First-principles data

| crystal | symmetry | method | calculated band gap by G0W0, before the exciton [eV] |
|---|---|---|---|
| mercuric molybdate | C2/c | G₀W₀@r2SCAN, before the exciton | 4.02 |